We ran PBE on spinel FeNi2S4 (-1% biaxial strain in the (110) plane) and found that its DOS within ~0.4 eV of EF is 0.536 states/eV per atom. When Ti6NbN7 (R-3m) (at 3 GPa) is calculated with PBE, the DOS within ~0.4 eV of EF is 0.428 states/eV per atom. When AlCCrTi (P3m1) (at 4 GPa) is calculated with PBEsol, the DOS within ~0.4 eV of EF is 0.605 states/eV per atom. When ordered PbTe0.75S0.25 (Cmmm) is calculated with WC, the DOS within ~0.4 eV of EF is 0.317 states/eV per atom. When InS (Fm-3m) (on the lattice of GdS) is calculated with PBEsol, the DOS within ~0.4 eV of EF is 0.425 states/eV per atom. We ran rev-vdW-DF2 on Ti4Se3Te5 (P3m1) (on the lattice of Mo4Se3Te5) and found that its DOS within ~0.4 eV of EF is 0.807 states/eV per atom. When Hf5Si3 (P63/mcm) is calculated with LAK, the DOS within ~0.4 eV of EF is 0.431 states/eV per atom. We ran PBEsol on NbWTi2O8 (Cm) (+0.5% biaxial strain in the (001) plane) and found that its DOS within ~0.4 eV of EF is 0.239 states/eV per atom, its energy relative to the unstrained structure is 0.682 meV/atom and its average in-plane stress (tensile positive) is 1.919 GPa. We ran revPBE on Bi-I (remark: doubtful) and found that its DOS within ~0.4 eV of EF is 0.192 states/eV per atom. We ran PBEsol on Co2Fe3Ni7 (P-4m2) (-2.4% biaxial strain in the (001) plane) and found that its DOS within ~0.4 eV of EF is 0.830 states/eV per atom, its spin polarization P close to the Fermi level is -51.43 %, its largest on-site spin moment is 2.738 μB, its energy relative to the unstrained structure is 11.94 meV/atom and its average in-plane stress (tensile positive) is -7.834 GPa. We ran PBEsol on MnRu3 (P4/mmm) (on the lattice of MnNi3) and found that its DOS within ~0.4 eV of EF is 0.992 states/eV per atom and its largest on-site spin moment is 0.883 μB. When AlB5P6 (Amm2) (at 6 GPa) is calculated with PBE, the DOS within ~0.4 eV of EF is 0.124 states/eV per atom. When GePdPt5Si5 (Pm) is calculated with PBEsol, the DOS within ~0.4 eV of EF is 0.203 states/eV per atom. We ran PBE on Co3NiSi8 (C2/m) (-2.4% uniaxial strain along [001]) and found that its DOS within ~0.4 eV of EF is 0.278 states/eV per atom, its energy relative to the unstrained structure is 4.596 meV/atom and its longitudinal stress in uniaxial tension (+) or compression (−) is -4.761 GPa. When CNNbW (Pmn2_1) is calculated with PBE, the DOS within ~0.4 eV of EF is 0.136 states/eV per atom. We ran PBE on TiHfCo2Si2 (P21/m) (on the lattice of TiVCo2Si2) and found that its DOS within ~0.4 eV of EF is 0.707 states/eV per atom. We ran PBEsol+SOC on Hf3N6TiZr2 (C2/m) and found that its DOS within ~0.4 eV of EF is 0.336 states/eV per atom. When C5Ge3Sn3Ta5 (P3m1) is calculated with LDA, the DOS within ~0.4 eV of EF is 0.546 states/eV per atom. When Nb2AsP (Cm) (-1.6% uniaxial strain along [100]) is calculated with PBE, the DOS within ~0.4 eV of EF is 0.276 states/eV per atom, the energy relative to the unstrained structure is 2.621 meV/atom and the longitudinal stress in uniaxial tension (+) or compression (−) is -3.044 GPa. We ran PBEsol on Nb3O8Ti (P2/m) (+0.75% uniaxial strain along [001]) and found that its DOS within ~0.4 eV of EF is 0.466 states/eV per atom, its energy relative to the unstrained structure is 0.263 meV/atom and its longitudinal stress in uniaxial tension (+) or compression (−) is 1.027 GPa. When MoS4V (P-3m1) (+1% uniaxial strain along [1-100], other dimensions held) is calculated with LDA, the DOS within ~0.4 eV of EF is 0.394 states/eV per atom and the largest on-site spin moment is 0.000 μB. When spinel LiTi2O4 (Fd-3m) (+1.5% biaxial strain in the (001) plane) is calculated with r2SCAN, the DOS within ~0.4 eV of EF is 0.329 states/eV per atom. When C7Hf2Ta3V2 (R3m) is calculated with SCAN, the DOS within ~0.4 eV of EF is 0.327 states/eV per atom. We ran LAK on Pd4Y3 (R-3) (+3% uniaxial strain along [0001]) and found that its DOS within ~0.4 eV of EF is 0.498 states/eV per atom. We ran LDA on Li8O6W (R-3) (remark: doubtful) and found that its DOS within ~0.4 eV of EF is 0.438 states/eV per atom. When Zr2W3Ti3Si8 (Pmm2) (+0.5% uniaxial strain along [001]) is calculated with PBE, the DOS within ~0.4 eV of EF is 0.570 states/eV per atom. We ran PBEsol on Fe5Ni4Pt3 (Pm) (+2.4% biaxial strain in the (001) plane) and found that its DOS within ~0.4 eV of EF is 0.995 states/eV per atom, its spin polarization P close to the Fermi level is -42.06 %, its largest on-site spin moment is 2.878 μB, its energy relative to the unstrained structure is 16.17 meV/atom and its average in-plane stress (tensile positive) is 8.644 GPa. When Ti5Ge3 (P63/mcm) (-3% uniaxial strain along [1-100]) is calculated with PBE, the DOS within ~0.4 eV of EF is 0.723 states/eV per atom. We ran PBE on O8TiV3 (Cmmm) and found that its DOS within ~0.4 eV of EF is 0.479 states/eV per atom, its spin polarization P close to the Fermi level is 88.65 %, its largest on-site spin moment is 0.811 μB and its total-energy difference E − E(ordered Immm) is -1.330 meV/atom. When SrInGe (Pnma) (+3% uniaxial strain along [100]) is calculated with PBE, the DOS within ~0.4 eV of EF is 0.365 states/eV per atom, the energy relative to the unstrained structure is 4.729 meV/atom and the longitudinal stress in uniaxial tension (+) or compression (−) is 1.657 GPa. When Mo3O5Se4 (Amm2) is calculated with rev-vdW-DF2, the DOS within ~0.4 eV of EF is 0.353 states/eV per atom. When Co2Ni3Si10 (I4/mmm) (-1.5% biaxial strain in the (001) plane) is calculated with r2SCAN, the DOS within ~0.4 eV of EF is 0.168 states/eV per atom, the energy relative to the unstrained structure is 4.464 meV/atom and the average in-plane stress (tensile positive) is -3.805 GPa.